First-principles data

Crystal  Space group  System  Method  Workfunction [eV]
Zr3GeO  Cmcm  (010) surface  r²SCAN  3.5